When interstitial H in zinc-blende AlAs (space group F-43m) (charge +1, Cs but nearly C3v symmetry, local vibrational mode: the 5th highest of 6, a bend or wag of H across its bonds to As and Al, in a phonon gap) is calculated with r2SCAN, the share of the mode's kinetic energy (on the defect's H) is 0.64, the share of the mode's kinetic energy (on a nearby Al, the higher in share of 2 such) is 0.05, the share of the mode's kinetic energy (on a nearby Al, the lower in share of 2 such) is 0.02, the share of the mode's kinetic energy (on an Al 1.82 Å from the defect's H) is 0.02 and the angle of the motion from a ⟨110⟩ direction (for the defect's H) is 15 degrees. When pentakis(dimethylamido)tantalum adsorbed on bare Mo(110) (1.12 nm² cell) is calculated with transition-state theory on optB88-vdW//r2SCAN+rVV10 (remark: not checked against measurements; the adsorbed molecule has a nearly broken bond), the Arrhenius activation energy of molecular desorption (250 °C) is 2.11 eV, the log10 of the rate constant of molecular desorption in s⁻¹ (150 °C) is -2.8, the log10 of the rate constant of molecular desorption in s⁻¹ (250 °C) is 2.0, the log10 of the rate constant of molecular desorption in s⁻¹ (350 °C) is 5.3 and the log10 of the rate constant of molecular desorption in s⁻¹ (450 °C) is 7.6. We ran ωB97M-V//ωB97X-D3(BJ) on the gas-phase dissociative ionization e⁻ + SnMe2I → SnMeI⁺ + CH3 + 2 e⁻ (remark: not checked against measurements) and found that its thermochemical threshold energy at 0 K is 9.69 eV. When orthorhombic dinickel silicide (DFT-r2SCAN optimised structure, b0 < a0 < c0) is calculated with r2SCAN + Boltzmann transport with a constant mean free path (remark: this method missed its lab check; the mean Hall coefficient's sign depends on the scattering that is assumed; the bands' parts of the mean Hall coefficient nearly cancel, so unequal scattering could change even its sign), the ordinary weak-field Hall coefficient at 295 K (negative if electron-like) (field along a) is -0.268 ×10⁻¹⁰ m³/C, the ordinary weak-field Hall coefficient at 295 K (negative if electron-like) (field along b) is -1.80 ×10⁻¹⁰ m³/C, the ordinary weak-field Hall coefficient at 295 K (negative if electron-like) (field along c) is 0.182 ×10⁻¹⁰ m³/C and the ordinary weak-field Hall coefficient at 295 K (negative if electron-like) (averaged over directions) is -0.628 ×10⁻¹⁰ m³/C. We ran r2SCAN+rVV10 on one Mo atom adsorbed on two Zn monolayers grown pseudomorphically on Cu(111) (remark: not checked against measurements; the adatom is metastable, as it's lower once it enters or rearranges the surface; functionals disagree on its spin; the added element's arrangement is assumed) and found that its hopping diffusion barrier in the easiest direction is 0.079 eV. We ran PBE0-D3(BJ) on the gas-phase reaction Ti(NMe2)4(NH2Me) → Ti(NMe2)4 + MeNH2 (remark: not checked against measurements) and found that its bond dissociation enthalpy at 298 K is 20.0 kJ/mol and its reaction entropy at 298 K and 1 bar is 171 J/(mol K). We ran rev-vdW-DF2 on TaCp2 adsorbed on Si-terminated TaSi2(10-12) and found that its shortest bond from adsorbate Ta to surface Si is 2.57 Å, its shortest bond from adsorbate Ta to surface Ta is 2.94 Å, its shortest bond from adsorbate C to surface Ta is 2.53 Å, its shortest bond from adsorbate H to surface Ta is 1.99 Å, its longest Ta-C bond length within the adsorbate is 2.46 Å and its longest C-C bond length within the adsorbate is 1.49 Å. We ran scalar-relativistic PBE0 on a pair of neutral Se and Cs atoms in vacuum (lowest-energy electronic solution found, head-on encounter, energy as ECM) (remark: not checked against measurements) and found that its distance of closest approach (at 1 eV) is 2.151 Å, its distance of closest approach (at 3 eV) is 2.033 Å, its distance of closest approach (at 10 eV) is 1.805 Å, its distance of closest approach (at 30 eV) is 1.534 Å, its distance of closest approach (at 100 eV) is 1.219 Å and its distance of closest approach (at 300 eV) is 0.936 Å. When strontium-doped Hf0.75Zr0.25O2 in the polar Pca2_1 phase, Sr on 6.25% of cation sites with compensating V_O on 3.12% of O sites (σ = 0, Hf23Zr7Sr2O62 SQS (one configuration), monodomain, direction 1 = longest axis, direction 3 = +P defined from the fluorite structure) is calculated with PBEsol (remark: not checked against measurements), the piezoelectric constant d33 is -2.3 pm/V, the piezoelectric constant d31 is -1.4 pm/V, the piezoelectric constant d32 is -3.5 pm/V, the piezoelectric constant d15 is -3.4 pm/V, the piezoelectric constant d24 is 6.4 pm/V and the piezoelectric constant d33,f of a clamped film (along c) is -3.94 pm/V. When the reaction Ru(dmbd)(CO)3 → Ru(dmbd)(CO)2* + CO (Ru(dmbd)(CO)3 = tricarbonyl(2,3-dimethylbutadiene)ruthenium) on amorphous Al2O3 with 7.2 OH per nm² (1.11 nm² cell) is calculated with optB88-vdW//r2SCAN+rVV10 (remark: r2SCAN+rVV10 missed its lab check on barriers; one patch of a glass that a learned potential made; the slab has a lower form), the activation barrier (from the adsorbed state) is 1.52 eV and the transition-state energy (relative to the separated reactants) is 0.39 eV. We ran PBEsol (partly with r2SCAN force constants) + T-matrix and Boltzmann transport on substitutional Zn on the Ga site (Zn(Ga)) in wurtzite gallium nitride (space group P63mc, #186) (-1 charge state, 1 × 10²⁰ defects per cm³, excluding scattering by free carriers, isotropic average) (remark: the same calculation in r2SCAN missed its lab check on dopants that give free carriers; the defect's scattering is probably a little low) and found that its lattice thermal conductivity at 300 K (with only the defect's force-constant change) is 173 W/(m K). When Si-doped polar orthorhombic (Pca2_1) HfO2 with Si on 3.12% of the cation sites and uncompensated vacancies on 3.12% of the O sites (σ = 0, Hf31SiO62 SQS (one configuration), monodomain, direction 1 = longest axis, direction 3 = +P defined from the fluorite structure) is calculated with PBEsol (remark: not checked against measurements), the piezoelectric constant d33 is -3.1 pm/V, the piezoelectric constant d31 is -2.2 pm/V, the piezoelectric constant d32 is -1.3 pm/V, the piezoelectric constant d15 is -2.2 pm/V, the piezoelectric constant d24 is 8.8 pm/V and the piezoelectric constant d33,f of a clamped film (along c) is -4.29 pm/V. We ran ωB97M-V/SMD//B3LYP-D4 on the intermediate in the aqueous cleavage of the Si-O bond of Si(CH3)3-OSiH3 (a cluster model of a low-k organosilicate) by OH⁻ with N(CH3)4⁺ (3 further explicit waters, etchant at 1 mol/L, its parts already together, associative path; at this point: adduct) and found that its Si-O Wiberg bond order (bond to the leaving group) is 0.40, its intrinsic atomic orbital charge on the central Si is 1.50 e and its intrinsic atomic orbital charge on the leaving O is -1.01 e. We ran r2SCAN on a free-standing 0.42 nm diameter [100] nanowire of CoSi2 (space group Fm-3m) (6 atoms per repeat, as Co2Si4, 300 K, current along the wire) (remark: not checked against measurements; magnetic here, unlike the bulk, perhaps spuriously) and found that its ballistic conductance is 1.49 G₀, its ballistic conductance per cross-sectional area is 0.817 ×10¹⁵ S/m², its ratio to the bulk's ballistic conductance per area is 1.03, its ratio to the bulk's conductivity (at the same constant relaxation time) is 1.15 and its share of the ballistic conductance in the majority spin channel is 100 %. We ran r2SCAN+rVV10 on the reaction Ru(tmm)(CO)3 → Ru(tmm)(CO)2* + CO* (Ru(tmm)(CO)3 = tricarbonyl(trimethylenemethane)ruthenium) at a full inhibitor layer of 2,2,6,6-tetramethyl-3,5-heptanedione (enol) (bound by Hthd → C11H19O2* + ½ H2; 1.9 per nm²), less one molecule per cell, on bare Ru(0001) surface (1.57 nm² supercell) (remark: not checked against measurements; the inhibitors move aside, over an unknown barrier) and found that its transition-state energy (relative to the separated reactants) is -4.00 eV, its shift of the transition-state energy by the inhibitor (inhibited less uninhibited surface, each at its best site) is -0.06 eV and its reaction energy (from the separated reactants to the adsorbed products) is -4.27 eV. When F on O's site in amorphous In-Ga-Zn oxide (In:Ga:Zn = 1:3:6) (at an O site originally bonded to Ga at 1.82 Å, Ga at 1.90 Å, Zn at 2.02 Å) is calculated with DD-PBE0 (remark: a learned potential made the glass; not checked against measurements; one site in one model), the reaction energy of filling the O vacancy (negative if favourable) (from ½F2, charge 0 when empty and +1 when filled, Fermi level at the conduction band minimum) is -3.77 eV and the reaction energy of filling the O vacancy (negative if favourable) (from ½F2, charge +2 when empty and +1 when filled, Fermi level at the conduction band minimum) is -5.30 eV. We ran r2SCAN on interstitial O2 in an amorphous In–Ga–Zn oxide with atomic ratio In:Ga:Zn = 5:1:6 (charge -2, as a peroxide ion, with O bonded to Zn at 2.07 Å, Zn at 2.10 Å, Zn at 2.29 Å, and O bonded to Zn at 2.03 Å, Zn at 2.21 Å) (remark: a learned potential made the glass; in a larger cell the conduction band may take its electrons) and found that its O-O bond length is 1.501 Å, its highest harmonic wavenumber of the defect's atoms, with the host held is 856 cm-1 and its mean Bader charge of that O is -0.73 e. We ran HSE06 on r2SCAN geometries on a Zn atom (neighbours O at 1.95, 1.97, 1.99 and 2.16 Å; H at 1.75 Å; nearest metal Ga at 2.85 Å; 1.75 Å from the defect) at interstitial H (charge 0; as H on metal; nearest metals Zn at 1.7 Å, Ga at 2.8 Å, Ga at 2.8 Å, Zn at 3.0 Å and Zn at 3.1 Å) in amorphous In-Ga-Zn-O (In:Ga:Zn = 1:3:2) (remark: a learned potential made the glass; the structure isn't a minimum in HSE06; the isotropic part lacks core polarization; this form is never the stable one in HSE06) and found that its isotropic ⁶⁷Zn hyperfine coupling is -39.7 MHz, its principal ⁶⁷Zn hyperfine value (smallest in size) is -22.7 MHz, its principal ⁶⁷Zn hyperfine value (middle in size) is -38.5 MHz and its principal ⁶⁷Zn hyperfine value (largest in size) is -57.8 MHz. We ran LDA on P-doped wurtzite Al0.67Sc0.33N (8.33% anion substitution) (σ = 0, single SQS configuration, Al32Sc16P4N44) (remark: the same calculation in r2SCAN+rVV10 missed its lab check) and found that its electromechanical coupling kt² is 12.9 %. We ran HSE06 on V_O defect in the interface region of Al2O3 on GaN(0001) (3.8 Å into amorphous Al2O3 from interface 2 (N face, (000-1), of GaN), site bonded to 4 Al, EF at the GaN VBM, relative to O2 molecules) (remark: one site in one model; not checked against measurements) and found that its formation energy (charge +1) is 3.45 eV and its formation energy (charge 0) is 6.61 eV. When one Cu atom on free-standing pristine hexagonal bilayer SiO2 is calculated with RPBE on r2SCAN+rVV10 geometries (remark: not checked against measurements; a trap on the path costs more to leave), the barrier to pass through the sheet from where it lands is 0.51 eV. When the aqueous oxidation of the Si-Si bond of SiH2F-SiH3 (a cluster model of silicon) by HO2⁻ (3 further explicit waters, etchant at 1 mol/L, multistep oxidation) is calculated with ωB97M-V/C-PCM//B3LYP-D4 (remark: this method missed its lab check; no saddle was found, so a constrained structure stands in for it; in ωB97M-V/SMD it lies below a neighboring minimum, so is no barrier from that side), the Gibbs energy of the first transition state relative to the separated reactants (Si-O forms, 25 °C) is 13.1 kJ/mol. When an O atom (bonded to 4 In; 4.00 Å from the defect) at interstitial H (charge -1; as a hydroxyl; nearest metals In at 2.6 Å, Zn at 2.7 Å, In at 2.7 Å, In at 2.7 Å and Zn at 2.8 Å) in In-Zn-O in the amorphous phase (In:Zn at. ratio 2:1) is calculated with HSE06 on r2SCAN geometries (remark: such values missed their lab check; a learned potential made the glass; it may ionize in a larger cell; metals trap two of the electrons, and in HSE06 such forms are almost never as stable as charge +1), the quadrupole coupling C_Q of ¹⁷O is -2.47 MHz. We ran TASK on In2IrLi (space group Fm-3m, #225) (remark: not checked against measurements) and found that its ballistic conductance per area (across the (001) plane) is 0.779 ×10¹⁵ S/m², its ballistic conductance per area (across the (110) plane) is 0.757 ×10¹⁵ S/m², its ballistic conductance per area (across the (111) plane) is 0.770 ×10¹⁵ S/m² and its ballistic conductance per area (mean over all planes) is 0.768 ×10¹⁵ S/m².